Calculated properties

crystal, symmetry, theory, calculated electronic band gap [eV]
ordered Hg₀.₂Zn₀.₈S, #82, HSE06, 2.6